First-principles data

Crystal	Space group	System	Theory	Enthalpy relative to the I4/mmm structure [meV/atom]
hexagonal HgI	P6<sub>3</sub>mc	at 0.5 GPa	r²SCAN+D4	326.3